First-principles data

Crystal  Space group  System  Method  Substitution energy E_sub [eV]
cadmium zinc selenide Cd₂ZnSe₃  Imm2  substitutional gold on the cadmium site, 1 out of 10  PBEsol  2.03